Computed values

With DSH, we obtain for Cr substituting for Ag (site 2 of 2) in Ag3PSe4 (Pmn21) (1 in 12) a calculated max. energy gap near EF of 0.980 eV, a calculated E_gap (HOMO-LUMO) of 0.980 eV, a cell spin magnetic moment of 5 μB and a largest atomic spin magnetic moment of 4.231 μB.
Calculations on the LaAu4AgGa2(11-20) surface (R-3m) (t_film = 4.4 Å) with HSE06 yield a workfunction of 3.99 eV.
Calculations on a 2D sheet of VTe2H (R3m) (1 layer thick) with HISS yield a calculated energy gap of 1.71 eV.
With rev-vdW-DF2, we obtain for a substitutional bismuth impurity at the silicon site in magnesium silicide (Mg2Si) (Fm-3m) (substituted fraction x = 1/16) (remark: doubtful: it includes the strain energy of another functional's geometry) a substitutional energy of 0.16 eV.
With HSE06, we obtain for a substitutional titanium impurity at the scandium site in CrB-type scandium monosilicide (substituted fraction x = 1/14) a DOS within ~0.4 eV of EF of 0.374 states/eV per atom.
With LDA, we obtain for Ag4Zn2Al (Cmmm) (remark: doubtful) a DOS within ~0.4 eV of EF of 0.275 states/eV per atom.
Calculations on a substitutional lithium impurity at the copper site in CoPtPdCu (P4mm) (substituted fraction x = 1/8) with PBEsol yield a substitutional energy of -0.62 eV.
With GAM, we obtain for the Pb6Se5Te(010) surface (C2/m) (t_film = 6.5 Å) a calculated energy gap of 0.00 eV.
With rMS-RPBEl, we obtain for SrIrSi2Ge (Fmm2) (remark: doubtful: it includes the strain energy of another functional's geometry) a mixing energy relative to SrIrGe3 and SrIrSi3 in the I4mm structure of -4.740 meV atom⁻¹.
Calculations on PdFeTe2 (P-3m1) with PBEsol (remark: without LO-TO splitting) yield a maximum zone-center phonon frequency (no LO-TO splitting) of 190 cm⁻¹.
Calculations on a substitutional tungsten impurity at the ruthenium site (next to 2 Al, 2 Rh, 4 Ru and 6 Ti) in Ti2Ru3RhAl2 (Pmm2) (substituted fraction x = 1/12) with OFR2 yield a DOS within ~0.4 eV of EF of 0.512 states/eV per atom.
With SOGGA, we obtain for a neutral arsenic monovacancy in GaAl3P2As2 (Amm2) (32-atom supercell) (remark: doubtful) a cell spin magnetic moment of 0.443 μB and a largest atomic spin magnetic moment of 0.027 μB.
With HSE03, we obtain for a neutral Pd vacancy (site 2 of 3) in Ba2LaPd4Sn3 (P-4m2) (30-atom cell) a DOS within ~0.4 eV of EF of 0.537 states/eV per atom.
With SOGGA, we obtain for HfZrTi2Te6 (Pm) a formation energy per atom of -0.81 eV per atom.
With LDA, we obtain for a substitutional indium impurity at the aluminum site in MoCuAl4 (I4/mmm) (substituted fraction x = 1/16) (remark: doubtful: it includes the strain energy of another functional's geometry) a substitutional energy of 0.49 eV.
Calculations on a substitutional manganese impurity at the molybdenum site in RbMo3S3 (P63/m) (16.7% Mn doping) with r2SCAN (remark: doubtful: the moment doesn't fit the electron count, so bands are partly filled on this k-mesh) yield a cell spin magnetic moment of 1.333 μB and a largest atomic spin magnetic moment of 2.599 μB.
Calculations on the MoNi2Cu(110) surface (P4/mmm) (t_film = 5.5 Å) with HSE06 (remark: doubtful: it includes the strain energy of another functional's geometry) yield a surface energy γ of 2.37 J m-2.
With PBEsol, we obtain for a neutral potassium monovacancy in K2NaRhH6 (P-3m1) (30 atoms per supercell, pure elements as reference) a defect formation enthalpy ΔHf of 3.31 eV.
Calculations on the Ir8Pt(100) surface (I4/mmm) (t_film = 16.3 Å) with r2SCAN+rVV10 yield a DOS within ~0.2 eV of EF of 1.147 states/eV per atom.
With PBEsol, we obtain for the Ba3MgGe2(010) surface (Ibam) (t_film = 7.7 Å) a surface energy γ of 0.43 J m-2.
Calculations on Y3BiO4Se2 (Amm2) with PBEsol yield a volume of 17.4 Å³ per atom.
With PBEsol+DMFT, we obtain for Ti2WAl (Fm-3m) a calculated energy gap of 0.00 eV.
With HSE06, we obtain for a substitutional strontium impurity at the barium site in Ba2Pt8As (Cm) (substituted fraction x = 1/6) a DOS within ~0.4 eV of EF of 0.358 states/eV per atom.
With HSE06, we obtain for the Ag8In(100) surface (I4/mmm) (t_film = 8.7 Å) (remark: doubtful: it includes the strain energy of another functional's geometry) a surface energy γ of 0.90 J m-2.